DFT results

formula  space group  case  functional  remark  result
ferroelectric orthorhombic hafnia  -  (v_O–Sc_Hf) defect complex, charge +2, spin 1/2, on the O site with 3 Hf at a mean 2.10 Å, about C1 symmetry, nucleus: Sc with 6 O at 2.05 to 2.26 Å, part of the defect, 2.26 Å from the atom with the most spin  DD-PBE0 on HSE06 geometries  the electron may be partly the host's own  net spin within the atom's Voronoi cell -0.008 electrons
cassiterite (tin dioxide)  -  Ca_Sn, charge -1, spin 1/2, about Cs symmetry, nucleus: Sn with 6 O at 1.96 to 2.14 Å, 2.14 Å from the atom with the most spin  PBEsol on HSE06 geometries  -  net spin within the atom's Voronoi cell -0.005 electrons
4H-silicon carbide  -  (O_i–Ga_Si) defect complex, 4H polytype, charge 0, spin 1/2, on the quasi-cubic site of Si, about Cs symmetry, nucleus: Si with 1 O at 1.65 Å and 3 C at 1.84 to 1.85 Å, 2.63 Å from the atom with the most spin  HSE06  -  net spin within the atom's Voronoi cell 0.015 electrons; s-orbital spin population in the atom's PAW sphere 0.006 electrons; p-orbital spin population in the atom's PAW sphere 0.009 electrons; integrated d spin density inside the atomic PAW sphere 0.004 electrons
alpha-quartz SiO2  P3221  Zr on Si's site next to interstitial Cu, charge 0, spin 1/2, about C1 symmetry, nucleus: Si with 4 O at 1.59 to 1.62 Å, 4.74 Å from the atom with the most spin  DD-PBE0 on HSE06 geometries  this charge is never the stable one  net spin within the atom's Voronoi cell 0.002 electrons
zinc-blende gallium arsenide  F-43m  Na_Ga, charge -1, spin 1/2, about C3v symmetry, nucleus: Ga with 4 As at 2.44 to 2.45 Å, 5.84 Å from the atom with the most spin, mean of 3 alike  r2SCAN on HSE06 geometries  -  net spin within the atom's Voronoi cell 0.013 electrons
baddeleyite (zirconium dioxide)  -  (Nb_Zr–F_O) defect complex, charge +1, spin 1/2, on the O site with 3 Zr at a mean 2.09 Å, about C1 symmetry, nucleus: F with 2 Zr at 2.15 to 2.28 Å and 1 Nb at 2.23 Å, part of the defect, 2.23 Å from the atom with the most spin  HSE06  -  net spin within the atom's Voronoi cell 0.033 electrons; p-orbital spin population in the atom's PAW sphere 0.006 electrons
zinc-blende GaP  F-43m  N on P's site next to a vacancy of Ga, charge -1, spin 1, about C3v symmetry, nucleus: Ga with 4 P at 2.36 to 2.37 Å, 4.64 Å from the atom with the most spin, mean of 3 alike  HSE06  -  net spin within the atom's Voronoi cell -0.001 electrons; s-orbital spin population in the atom's PAW sphere -0.001 electrons; p-orbital spin population in the atom's PAW sphere -0.002 electrons; integrated d spin density inside the atomic PAW sphere 0.001 electrons